Simulation summary

When gaseous TeCl(NHtBu) (name: (tert-butylamido)chlorotellurium) is calculated with G0W0@ωB97X-D3(BJ)//ωB97X-D3(BJ) (remark: not checked against measurements), the binding energy of occupied level 20 counted down from the HOMO, degenerate levels counted once is 27.9 eV.